Simulation summary

## Ca4ZnAg (I422)
DFT (PBEsol) results
remark: doubtful: the cell and its end members may not have kept one structure
energy of mixing from Ca2Ag and Ca2Zn in the I4/mcm structure: 1.454 meV/atom